Ca3CrN3 (Cmcm), neutral N vacancy defect (site 2 of 2), 28-atom cell by r2SCAN → density of states within about 0.4 eV of the Fermi level 0.217 states/eV per atom, spin polarisation near the Fermi level 37.33 %, net spin moment of the cell 4.927 μB
ordered SnZnTe1.25Se0.75 (Cmm2) by LDA+SOC → density of states within about 0.4 eV of the Fermi level 0.132 states/eV per atom